Calculated properties

## MoIrGe (F-43m), on the lattice of TiIrGe
DFT-PBEsol results
electron-phonon coupling constant λ: 0.542
electronic mean free path at room temperature: 3.690 nm

## MgZr3Au2NiAl2 (Amm2, orthorhombic)
DFT (r2SCAN) results
electron-phonon coupling constant λ: 0.483
electronic mean free path at room temperature: 3.104 nm